Simulation summary

According to r2SCAN, a Zn atom (bonded to 4 O; 3.82 Å from the defect) at an O vacancy holding two H (charge 0; as two H on metals; the missing O was bonded to 2 In and 1 Ga; nearest metals Ga at 1.9 Å, In at 2.3 Å, In at 2.3 Å, In at 3.5 Å and Zn at 4.0 Å) in low-density amorphous InGaZnO4 (4.75 g/cm³) (remark: not checked against measurements; a learned potential made the glass; with the core hole its sign may differ) has an initial-state Zn 1s binding-energy shift (relative to its element's mean in the defect-free film) of -0.46 eV and an initial-state Zn 1s binding-energy shift (relative to the same atom without the defect) of 0.07 eV.
According to r2SCAN, a Zn atom (bonded to 3 O and 1 H; to 4 O without the defect; 1.65 Å from the defect) at an O vacancy holding one H (charge -1; as H on metal; the missing O was bonded to 1 Ga and 2 Zn; nearest metals Ga at 1.5 Å, Zn at 1.7 Å, Zn at 1.8 Å, Zn at 2.7 Å and Ga at 3.3 Å) in amorphous In-Ga-Zn oxide (In:Ga:Zn = 1:3:6) (remark: not checked against measurements; a learned potential made the glass; metals trap two of the electrons, and in HSE06 such forms are almost never as stable as charge +1; without the cell's charged background, about 0.2 eV higher per unit of positive charge; with the core hole its sign may differ) has an initial-state Zn 1s binding-energy shift (relative to its element's mean in the defect-free film) of 0.85 eV and an initial-state Zn 1s binding-energy shift (relative to the same atom without the defect) of 0.48 eV.
According to r2SCAN, a Zn atom (bonded to 4 O; 3.98 Å from the defect) at an O vacancy (charge 0; the missing O was bonded to 2 Ga and 1 Zn; nearest metals Ga at 1.4 Å, Ga at 1.6 Å, Zn at 1.7 Å, Ga at 3.1 Å and Ga at 3.5 Å) in amorphous In-Ga-Zn oxide (In:Ga:Zn = 1:1:4) (remark: not checked against measurements; a learned potential made the glass; with the core hole its sign may differ) has an initial-state Zn 1s binding-energy shift (relative to its element's mean in the defect-free film) of -0.37 eV and an initial-state Zn 1s binding-energy shift (relative to the same atom without the defect) of -0.16 eV.
According to r2SCAN, a Zn atom (bonded to 4 O; 3.37 Å from the defect) at an O vacancy holding one H (charge +1; as H on metal; the missing O was bonded to 3 Ga; nearest metals Ga at 1.7 Å, Ga at 2.7 Å, Zn at 3.2 Å, Ga at 3.3 Å and Zn at 3.5 Å) in amorphous In-Ga-Zn oxide (In:Ga:Zn = 1:2:1) (remark: not checked against measurements; a learned potential made the glass; without the cell's charged background, about 0.2 eV higher per unit of positive charge; with the core hole its sign may differ) has an initial-state Zn 1s binding-energy shift (relative to its element's mean in the defect-free film) of 0.54 eV and an initial-state Zn 1s binding-energy shift (relative to the same atom without the defect) of 0.38 eV.
At the r2SCAN level, a Zn atom (bonded to 5 O; 2.72 Å from the defect) at interstitial H (charge +1; as a hydroxyl; nearest metals Zn at 2.3 Å, Zn at 2.6 Å, Zn at 2.7 Å, In at 2.8 Å and In at 2.8 Å) in amorphous phase of In-Ga-Zn-O with 4:2:3 cation stoichiometry (remark: not checked against measurements; a learned potential made the glass; without the cell's charged background, about 0.2 eV higher per unit of positive charge; with the core hole its sign may differ) shows an initial-state Zn 1s binding-energy shift (relative to its element's mean in the defect-free film) of -0.15 eV and an initial-state Zn 1s binding-energy shift (relative to the same atom without the defect) of 0.10 eV.
At the r2SCAN level, a Zn atom (bonded to 4 O; 2.40 Å from the defect) at interstitial H (charge -1; as H on metal; nearest metals Ga at 1.7 Å, Zn at 2.0 Å, Zn at 2.4 Å, Zn at 2.8 Å and Zn at 3.2 Å) in amorphous In-Ga-Zn oxide (In:Ga:Zn = 2:1:3) (remark: not checked against measurements; a learned potential made the glass; usually not the lowest form at this charge; without the cell's charged background, about 0.2 eV higher per unit of positive charge; with the core hole its sign may differ) shows an initial-state Zn 1s binding-energy shift (relative to its element's mean in the defect-free film) of -0.39 eV and an initial-state Zn 1s binding-energy shift (relative to the same atom without the defect) of -0.20 eV.
According to r2SCAN, a Zn atom (bonded to 4 O; 3.76 Å from the defect) at an O vacancy (charge 0; the missing O was bonded to 4 Zn; nearest metals Zn at 1.4 Å, Zn at 1.9 Å, Zn at 1.9 Å, Ga at 3.3 Å and Zn at 3.5 Å) in amorphous Ga-Zn-O with Ga:Zn = 1:5 (remark: not checked against measurements; a learned potential made the glass; with the core hole its sign may differ) has an initial-state Zn 1s binding-energy shift (relative to its element's mean in the defect-free film) of 0.15 eV and an initial-state Zn 1s binding-energy shift (relative to the same atom without the defect) of 0.02 eV.
According to r2SCAN, a Zn atom (bonded to 4 O; 3.74 Å from the defect) at an O vacancy holding one H (charge -1; as H on metal; the missing O was bonded to 1 Ga and 3 Zn; nearest metals Zn at 1.5 Å, Zn at 1.6 Å, Zn at 1.8 Å, Zn at 2.0 Å and Zn at 3.3 Å) in amorphous Ga-Zn-O with Ga:Zn = 1:2 (remark: not checked against measurements; a learned potential made the glass; metals trap two of the electrons, and in HSE06 such forms are almost never as stable as charge +1; without the cell's charged background, about 0.2 eV higher per unit of positive charge; with the core hole its sign may differ) has an initial-state Zn 1s binding-energy shift (relative to its element's mean in the defect-free film) of 0.06 eV and an initial-state Zn 1s binding-energy shift (relative to the same atom without the defect) of 0.07 eV.
According to r2SCAN, a Zn atom (bonded to 4 O; 2.51 Å from the defect) at interstitial H (charge -1; as a hydroxyl; nearest metals Zn at 2.4 Å, Zn at 2.5 Å, Zn at 2.5 Å, Zn at 2.5 Å and Zn at 2.6 Å) in amorphous In-Zn oxide (In:Zn = 1:5) (remark: not checked against measurements; a learned potential made the glass; it may ionize in a larger cell; metals trap two of the electrons, and in HSE06 such forms are almost never as stable as charge +1; without the cell's charged background, about 0.2 eV higher per unit of positive charge; with the core hole its sign may differ) has an initial-state Zn 1s binding-energy shift (relative to its element's mean in the defect-free film) of 0.11 eV and an initial-state Zn 1s binding-energy shift (relative to the same atom without the defect) of -0.14 eV.
According to r2SCAN, a Zn atom (bonded to 5 O; 2.50 Å from the defect) at interstitial H (charge -1; as a hydroxyl; nearest metals Zn at 2.3 Å, Zn at 2.5 Å, In at 2.7 Å, In at 2.9 Å and In at 2.9 Å) in amorphous In-Zn oxide (In:Zn = 2:1) (remark: not checked against measurements; a learned potential made the glass; it may ionize in a larger cell; metals trap two of the electrons, and in HSE06 such forms are almost never as stable as charge +1; includes a lasting rearrangement of the glass; without the cell's charged background, about 0.2 eV higher per unit of positive charge; with the core hole its sign may differ) has an initial-state Zn 1s binding-energy shift (relative to its element's mean in the defect-free film) of -0.32 eV and an initial-state Zn 1s binding-energy shift (relative to the same atom without the defect) of 0.15 eV.
According to r2SCAN, a Zn atom (bonded to 3 O; to 4 O without the defect; 3.68 Å from the defect) at interstitial H (charge -1; as a hydroxyl; nearest metals Zn at 2.4 Å, In at 2.5 Å, Zn at 2.6 Å, In at 2.6 Å and Zn at 2.8 Å) in amorphous In-Zn oxide (In:Zn = 1:3) (remark: not checked against measurements; a learned potential made the glass; metals trap two of the electrons, and in HSE06 such forms are almost never as stable as charge +1; includes a lasting rearrangement of the glass; without the cell's charged background, about 0.2 eV higher per unit of positive charge; with the core hole its sign may differ) has an initial-state Zn 1s binding-energy shift (relative to its element's mean in the defect-free film) of 0.67 eV and an initial-state Zn 1s binding-energy shift (relative to the same atom without the defect) of 1.00 eV.
At the r2SCAN level, a Zn atom (bonded to 4 O; 3.97 Å from the defect) at interstitial H (charge +1; as a hydroxyl; nearest metals Zn at 2.4 Å, Zn at 2.6 Å, Zn at 2.6 Å, In at 2.7 Å and Zn at 2.8 Å) in amorphous In-Zn oxide (In:Zn = 1:2) (remark: not checked against measurements; a learned potential made the glass; without the cell's charged background, about 0.2 eV higher per unit of positive charge; with the core hole its sign may differ) shows an initial-state Zn 1s binding-energy shift (relative to its element's mean in the defect-free film) of 0.10 eV and an initial-state Zn 1s binding-energy shift (relative to the same atom without the defect) of 0.15 eV.
According to r2SCAN, a Zn atom (bonded to 3 O; to 4 O without the defect; 1.99 Å from the defect) at an O vacancy holding one H (charge -1; as H on metal; the missing O was bonded to 2 In and 1 Zn; nearest metals Ga at 1.1 Å, Zn at 1.8 Å, Zn at 2.0 Å, In at 3.3 Å and Zn at 3.4 Å) in amorphous In-Ga-Zn oxide (In:Ga:Zn = 3:1:1) (remark: not checked against measurements; a learned potential made the glass; it may ionize in a larger cell; metals trap two of the electrons, and in HSE06 such forms are almost never as stable as charge +1; without the cell's charged background, about 0.2 eV higher per unit of positive charge; with the core hole its sign may differ) has an initial-state Zn 1s binding-energy shift (relative to its element's mean in the defect-free film) of 0.73 eV and an initial-state Zn 1s binding-energy shift (relative to the same atom without the defect) of 0.82 eV.
At the r2SCAN level, a Zn atom (bonded to 4 O and 1 H; to 4 O without the defect; 2.13 Å from the defect) at interstitial H (charge -1; as H on metal; nearest metals Ga at 1.6 Å, Zn at 2.1 Å, In at 3.1 Å, Zn at 3.2 Å and In at 3.3 Å) in amorphous phase of In-Ga-Zn-O with 3:1:2 cation stoichiometry (remark: not checked against measurements; a learned potential made the glass; usually not the lowest form at this charge; includes a lasting rearrangement of the glass; without the cell's charged background, about 0.2 eV higher per unit of positive charge; with the core hole its sign may differ) shows an initial-state Zn 1s binding-energy shift (relative to its element's mean in the defect-free film) of 0.09 eV and an initial-state Zn 1s binding-energy shift (relative to the same atom without the defect) of -0.03 eV.
At the r2SCAN level, a Zn atom (neighbours O at 1.87, 2.06, 2.20 and 2.20 Å; H at 1.90 Å; nearest metal Ga at 2.85 Å; 1.9 Å from the defect) at an O vacancy holding two H (charge 0; as two H on metals; the missing O was bonded to 2 In and 2 Zn; nearest metals Zn at 2.0 Å, In at 2.1 Å, In at 2.2 Å, Zn at 2.5 Å and Zn at 3.4 Å) in amorphous In-Ga-Zn oxide (In:Ga:Zn = 2:1:1) (remark: not checked against measurements; a learned potential made the glass; with the core hole its sign may differ) shows an initial-state Zn 1s binding-energy shift (relative to its element's mean in the defect-free film) of 0.72 eV and an initial-state Zn 1s binding-energy shift (relative to the same atom without the defect) of 0.82 eV.
At the r2SCAN level, a Zn atom (bonded to 5 O; 3.97 Å from the defect) at interstitial H (charge -1; as a hydroxyl; nearest metals Zn at 2.4 Å, In at 2.6 Å, Zn at 2.6 Å, In at 2.7 Å and Zn at 2.9 Å) in amorphous phase of In-Ga-Zn-O with 5:1:3 cation stoichiometry (remark: not checked against measurements; a learned potential made the glass; it may ionize in a larger cell; metals trap two of the electrons, and in HSE06 such forms are almost never as stable as charge +1; includes a lasting rearrangement of the glass; without the cell's charged background, about 0.2 eV higher per unit of positive charge; with the core hole its sign may differ) shows an initial-state Zn 1s binding-energy shift (relative to its element's mean in the defect-free film) of -0.62 eV and an initial-state Zn 1s binding-energy shift (relative to the same atom without the defect) of -0.20 eV.
According to r2SCAN, a Zn atom (bonded to 4 O; 3.35 Å from the defect) at an O vacancy holding one H (charge +1; as H on metal; the missing O was bonded to 1 In and 2 Zn; nearest metals Zn at 1.8 Å, Zn at 1.9 Å, In at 2.8 Å, Zn at 2.8 Å and Zn at 3.3 Å) in amorphous phase of In-Ga-Zn-O with 1:1:2 cation stoichiometry (remark: not checked against measurements; a learned potential made the glass; without the cell's charged background, about 0.2 eV higher per unit of positive charge; with the core hole its sign may differ) has an initial-state Zn 1s binding-energy shift (relative to its element's mean in the defect-free film) of 0.16 eV and an initial-state Zn 1s binding-energy shift (relative to the same atom without the defect) of 0.20 eV.
At the r2SCAN level, a Zn atom (bonded to 4 O; 3.05 Å from the defect) at an O vacancy holding one H (charge +1; as H on metal; the missing O was bonded to 3 In; nearest metals In at 2.1 Å, In at 2.3 Å, In at 2.4 Å, In at 2.9 Å and Zn at 3.2 Å) in amorphous phase of In-Ga-Zn-O with 10:1:1 cation stoichiometry (remark: not checked against measurements; a learned potential made the glass; without the cell's charged background, about 0.2 eV higher per unit of positive charge; with the core hole its sign may differ) shows an initial-state Zn 1s binding-energy shift (relative to its element's mean in the defect-free film) of -0.11 eV and an initial-state Zn 1s binding-energy shift (relative to the same atom without the defect) of 0.06 eV.
At the r2SCAN level, a Zn atom (bonded to 4 O; 2.54 Å from the defect) at interstitial H (charge -1; as a hydroxyl; nearest metals Ga at 2.4 Å, Zn at 2.5 Å, Zn at 2.5 Å, Zn at 2.7 Å and Ga at 2.7 Å) in amorphous phase of In-Ga-Zn-O with 1:3:2 cation stoichiometry (remark: not checked against measurements; a learned potential made the glass; metals trap two of the electrons, and in HSE06 such forms are almost never as stable as charge +1; includes a lasting rearrangement of the glass; without the cell's charged background, about 0.2 eV higher per unit of positive charge; with the core hole its sign may differ) shows an initial-state Zn 1s binding-energy shift (relative to its element's mean in the defect-free film) of 0.32 eV and an initial-state Zn 1s binding-energy shift (relative to the same atom without the defect) of 0.33 eV.
According to r2SCAN, a Zn atom (bonded to 5 O; to 4 O without the defect; 2.17 Å from the defect) at an O vacancy (charge +2; the missing O was bonded to 1 Ga and 3 Zn; nearest metals Ga at 2.1 Å, Zn at 2.2 Å, Zn at 2.2 Å, Zn at 2.2 Å and Ga at 3.0 Å) in amorphous Ga-Zn-O with Ga:Zn = 1:1 (remark: not checked against measurements; a learned potential made the glass; includes a lasting rearrangement of the glass; without the cell's charged background, about 0.2 eV higher per unit of positive charge; with the core hole its sign may differ) has an initial-state Zn 1s binding-energy shift (relative to its element's mean in the defect-free film) of -0.11 eV and an initial-state Zn 1s binding-energy shift (relative to the same atom without the defect) of -0.23 eV.